Computed values

1. WPt3 (space group R-3m): r²SCAN+rVV10 (remark: doubtful) avg. Fermi velocity vF 5.602 10⁵ m/s
2. TaNbSe5 (space group P4/nmm): DFT-PBEsol lowest optical phonon frequency at Γ (imaginary shown as negative) -39.62 1/cm
3. rocksalt mercury monoxide (space group Fm-3m), at 8 GPa: HSE12s electronic DOS in a window of about ±0.2 eV centered on the Fermi energy 0.206 states/eV per atom, avg. Fermi velocity vF 3.613 10⁵ m/s
4. CClF3 (space group Cmc21), at 3 GPa: r²SCAN+rVV10 V/N 12.8 Å³/atom
5. PdPt2AgO6 (space group Cmmm), +2.4% biaxial strain in the (001) plane: WC electronic DOS in a window of about ±0.2 eV centered on the Fermi energy 0.393 states/eV per atom
6. MnSn2 (manganese distannide) (space group I4/mcm): PBEsol+DMFT largest long-lived d-shell local moment in the paramagnetic state 3.025 Bohr magnetons, maximum equal-time d-shell moment 3.300 Bohr magnetons
7. HfZr2S3Se3 (space group Cm), +1.6% biaxial strain in the (001) plane, other dimensions held: HSE06+D3(BJ) calculated band gap 1.55 eV
8. HfZrTi2V2Ru2 (space group P-4m2): optB88-vdW (remark: doubtful: it includes the strain energy of another functional's geometry) E_form -0.27 eV atom⁻¹
9. PtAgRu6 (space group P2/m): DFT (r2SCAN) B0 272 GPa
10. Nb3Mo13 (space group Amm2), -0.8% biaxial strain in the (001) plane: hybrid DFT (HSE06) calculated band gap 0.00 eV
11. Mn2NiZnC (space group P4/mmm): SCAN electronic DOS in a window of about ±0.2 eV centered on the Fermi energy 0.523 states/eV per atom, spin polarization near the Fermi level -34.60 %, largest on-site spin moment 3.382 Bohr magnetons
12. MnAg2 (space group C2/m), +0.5% biaxial strain in the (010) plane: DFT-PBEsol V/N 15.9 Å³/atom